First-principles data

AmI3O9 (space group P21/c) by r²SCAN → I–O nearest-neighbor distance 1.81 Å, Am–O nearest-neighbor distance 2.38 Å
YAg2Zn2 (space group C2/m) by r²SCAN → R(450 nm) 54 %, R(550 nm) 53 %, R(633 nm) 56 %, R(650 nm) 56 %
Ca2Au4In3 (space group Cmce) by r²SCAN → R(450 nm) 69 %, R(550 nm) 73 %, R(633 nm) 75 %, R(650 nm) 75 %
CsLiNbCl6 (space group P-31c) by r²SCAN+rVV10 shifted to the HSE06 gap → refractive index at 589 nm (E ⊥ c) 1.68, index of refraction along c at a wavelength of 589 nm 1.76
CaMg2Cu (space group Cmcm) by r²SCAN → worst-axis resistivity scaling figure of merit ρ0 × λ 21.0 ×10⁻¹⁶ Ω m²
Ba4PAt3 (space group Cmmm) by r²SCAN+rVV10 → heat of formation -1.48 eV/atom
Rb2RuO2F4 (space group C2/m) by r²SCAN with spin–orbit coupling → valence-band spin splitting Δv 0.00 meV, valence-band spin-splitting strength αv 0.00 eV Å, spin-orbit-induced spin splitting in the conduction band 0.00 meV, spin-splitting coefficient α for conduction electrons 0.00 eV Å
HoAlGe (space group Cmcm) by r²SCAN → Ho 5d PDOS at EF (states/eV/Ho atom) 0.35, Al 3p PDOS at EF (states/eV/Al atom) 0.087, Ge 4s PDOS at EF (states/eV/Ge atom) 0.017, Ge 4p PDOS at EF (states/eV/Ge atom) 0.22